a (100) superlattice of anatase TiO2 and HfO2, 2 and 1 cation planes in turn, stress-free, space group Imma, the ideal anatase cell's axes
functional: PBEsol on r2SCAN+rVV10 geometries
remark: not checked against measurements; functionals give different space groups
mean Born effective charge of Ti along a: 6.18 e
mean Born effective charge of Ti along b: 6.24 e
mean Born effective charge of Ti along c: 5.65 e
mean Born effective charge of Hf along a: 6.11 e
mean Born effective charge of Hf along b: 5.43 e
mean Born effective charge of Hf along c: 5.15 e